Computed values

compound & system & functional & remark & result \\
\hline
0.25 ML O(hcp)/Ru(0001)-(2×2) & N atom (in C6H14NSi; bonded to 2 C and Si) of reacted SiH3(NiPr2) (split into C6H14NSi (on O and Ru) and 3 × H (on Ru)), coverage 0.99 per nm² & r2SCAN ΔSCF on r2SCAN+rVV10 geometries & not checked against measurements; other products may be lower & vacuum-referenced N 1s BE shift (adsorbate-free substrate's work function added) from the gas-phase SiH$_3$(NiPr$_2$) value for N with bonds to 2 C and Si -0.82 eV; initial-state part of the N 1s shift (relative to N bonded to 2 C and Si in gaseous SiH3(NiPr2), after adding the adsorbate-free surface's work function) 1.38 eV; final-state (screening) part of the N 1s shift (relative to N bonded to 2 C and Si in gaseous SiH3(NiPr2), after adding the adsorbate-free surface's work function) -2.20 eV \\
low-cristobalite SiO$_2$ (101) facet terminated by single silanols at 4.9/nm² & N atom (in C6H19GaN3; bonded to 2 C and Ga) of reacted Ga(NMe2)3 (turned into C6H19GaN3 (with H from the slab, on O)), coverage 0.61 per nm² & r2SCAN ΔSCF on r2SCAN+rVV10 geometries & not checked against measurements; other products may be lower & core-level N 1s binding-energy shift (relative to N bonded to 2 C and Ga in gaseous Ga(NMe2)3) 0.00 eV; initial-state part of the N 1s shift (relative to N bonded to 2 C and Ga in gaseous Ga(NMe2)3) 0.47 eV; final-state (screening) part of the N 1s shift (relative to N bonded to 2 C and Ga in gaseous Ga(NMe2)3) -0.47 eV \\
β-Si3N4(0001) with 6.0 NH2 and 6.0 NH per nm² & N atom (in C12H30HfN3; bonded to 2 C and Hf; accepting an H bond from N; one of 3 alike) of the adsorbed product of the step N-H* + Hf(NEt2)4 → N-Hf(NEt2)3* + HNEt2, coverage 0.67 per nm² & HSE06 ΔSCF on r2SCAN+rVV10 geometries & not checked against measurements; the product may have lower forms & core-level N 1s binding-energy shift (relative to N bonded to 2 C and Hf in gaseous Hf(NEt2)4) -1.27 eV \\